Computed values

1. MoCl4 adsorbed on Mo(110) precovered with 6.2 O per nm², 1.12 nm² cell: RPBE//rev-vdW-DF2 (remark: the same calculation in rev-vdW-DF2 missed its lab check on clean surfaces; the layer rearranges into a higher form than its reference, and a lower one may exist; it may split as it lands; an adsorbed state may be short-lived) change in adsorption energy from the clean surface (positive if weaker) 1.19 eV
2. atomic O adsorbed on Ru(0001) precovered with 10.1 O per nm², 1.59 nm² cell: RPBE//rev-vdW-DF2 (remark: the same calculation in rev-vdW-DF2 missed its lab check on clean surfaces; the clean surface's cell may differ in width) change in adsorption energy from the clean surface (positive if weaker) 0.78 eV